DFT results

We ran r²SCAN on Ta at the Nb position in TiNbV4 in F-43m, No. 216 (1 in every 4 substituted) and found that its a is 7.092 Å, its ⟨d_NN⟩ (dopant site, 16-fold coordination) is 2.959 Å and its lattice volume change on a per-atom basis is -0.114 %.